DFT results

compound; theory; Zn-N bond distance to the departing ligand in the reactant complex [angstrom]; total Wiberg-Mayer bond index to the leaving ligand; relaxed force constant (1/compliance constant) of the scissile bond [N/m]; q_Bader(LG), reactant (LG = leaving group) [e]; vertical bond dissociation energy, electronic energy only [kJ mol⁻¹]
the gas-phase reaction ZnCl(NHEt) → ZnCl + NHEt; PBE0-D3(BJ); 1.794; 0.57; 305; -0.49; 311